First-principles data

Crystal	Symmetry	Functional	Result
Cu2FrIBr2	P21/m	r2SCAN+rVV10	cell volume per atom 30.4 Å^3/atom
Tl3PO4	P63	r2SCAN + SOC	SOC-induced valence-band spin splitting 14 meV; conduction-band spin splitting 21 meV